Calculated properties

compound; symmetry; method; density [g/cm³]; energy above competing phases [meV/atom]; cohesive energy [eV/atom]; states at Fermi level [per eV per atom]
Mn2BiTe; P4/nmm; DFT (r2SCAN); 6.38; 160; 2.92; 0.41